DFT results

formula  space group  system  theory  remark  result
one cesium atom on an unsupported 1T-ZrS2 monolayer with two sulfur vacancies, one on each side, at the closest possible distance  -  -  r2SCAN+rVV10  this method missed its lab check; the empty opening is metastable  E_bind at the most favourable binding site, free-atom reference, positive when bound 2.84 eV; energy at the top of the pass-through barrier, relative to the atom far from the sheet 0.02 eV; E_f at the lowest-energy site (μ_Cs = bulk Cs) -2.07 eV; energy relative to bulk Cs at the transition state for passing through 0.80 eV; energy of the most strongly bound site measured from the adatom state on the pristine sheet 0.37 eV; energy at the top of the pass-through path measured from the adatom state on the pristine monolayer 3.23 eV
one Cd atom on free-standing monolayer 1H-MoSe2 with two Se vacancies, one in each face and as close as they can be  -  -  HSE06+rVV10 on r2SCAN+rVV10 geometries  the same calculation in r2SCAN+rVV10 missed its lab check  E_bind at the most favourable binding site, free-atom reference, positive when bound 0.67 eV; energy at the top of the pass-through barrier, relative to the atom far from the sheet 0.68 eV; energy of the most strongly bound site measured from the adatom state on the pristine sheet -0.41 eV; energy at the top of the pass-through path measured from the adatom state on the pristine monolayer 0.94 eV
one scandium atom on an unsupported 1T-HfS2 monolayer with two sulfur vacancies, one on each side, at the closest possible distance  -  -  r2SCAN+rVV10  this method missed its lab check; a site away from the opening is lower  E_bind at the most favourable binding site, free-atom reference, positive when bound 4.62 eV; E_f at the lowest-energy site (μ_Sc = bulk Sc) -0.42 eV; energy of the most strongly bound site measured from the adatom state on the pristine sheet -0.36 eV
Ru (ruthenium)  #194  H-S pair (interstitial H and S on Ru's site), 96-site supercell  PBEsol on rescaled r2SCAN geometries  not checked against measurements  E_b of the most stable configuration found (E_b > 0 for attraction) 0.217 eV
Al (aluminum)  #225  Mn-Mn pair (Mn on Al's site), 108-site supercell, 4.87 Å apart, on lattice sites 4.88 Å apart, sharing 2 host neighbours, antiparallel moments  RPBE on rescaled r2SCAN geometries  the same calculation in r2SCAN missed its lab check on indium's pairs in Cu and Ag; may not be converged with the k-mesh  binding energy of the complex (positive if association is favoured) 0.059 eV
one Y atom on free-standing monolayer 1T-TiS2 with one S vacancy in the upper face  -  -  rev-vdW-DF2 on r2SCAN+rVV10 geometries  the same calculation in r2SCAN+rVV10 missed its lab check  E_bind at the most favourable binding site, free-atom reference, positive when bound 5.91 eV; energy at the top of the pass-through barrier, relative to the atom far from the sheet -4.09 eV; energy of the most strongly bound site measured from the adatom state on the pristine sheet 0.50 eV; energy at the top of the pass-through path measured from the adatom state on the pristine monolayer 2.32 eV
CuAl2 (copper dialuminide)  #140  Ru-O pair (Ru on Cu's site and interstitial O), θ phase structure, 96-site supercell, 5.71 Å apart, sharing no host neighbours, O beside 4 Al  PBEsol on rescaled r2SCAN geometries  not checked against measurements; may not be converged with the k-mesh  binding energy of the complex (positive if association is favoured) 0.007 eV
single In atom on unsupported pristine single-layer graphene at 2% equibiaxial tensile strain  -  -  rev-vdW-DF2 on r2SCAN+rVV10 geometries  the same calculation in r2SCAN+rVV10 missed its lab check; may not be converged  E_bind at the most favourable binding site, free-atom reference, positive when bound 1.12 eV; energy at the top of the pass-through barrier, relative to the atom far from the sheet 10.24 eV
single Sr atom on free-standing monolayer 1H-MoSe2 with a single Mo vacancy  -  -  HSE06+rVV10 on r2SCAN+rVV10 geometries  the same calculation in r2SCAN+rVV10 missed its lab check  E_bind at the most favourable binding site, free-atom reference, positive when bound 5.42 eV; energy at the top of the pass-through barrier, relative to the atom far from the sheet -3.71 eV; energy of the most strongly bound site measured from the adatom state on the pristine sheet -4.12 eV; energy at the top of the pass-through path measured from the adatom state on the pristine monolayer -2.40 eV
one F atom on free-standing graphene with a divacancy  -  -  rev-vdW-DF2 on r2SCAN+rVV10 geometries  barely checked against measurements  E_ads at the preferred site (vs. isolated atom, > 0 if bound) 2.91 eV; energy relative to ½ F2, at its deepest site -1.73 eV; ΔE_trap at the deepest site (relative to a pristine-sheet adatom, negative if trapped) -1.02 eV
Mo (molybdenum)  #229  Al-Ti pair (Al on Mo's site and Ti on Mo's site), 108-site supercell, 5.23 Å apart, on lattice sites 5.23 Å apart, sharing no host neighbours  PBEsol on rescaled r2SCAN geometries  the same calculation in r2SCAN missed its lab check on indium's pairs in Cu and Ag  binding energy of the complex (positive if association is favoured) -0.008 eV
RuAl (ruthenium aluminide)  #221  N-N pair (interstitial N), CsCl type structure, 108-site supercell  DFT (r2SCAN)  not checked against measurements  E_b of the most stable configuration found (E_b > 0 for attraction) -0.054 eV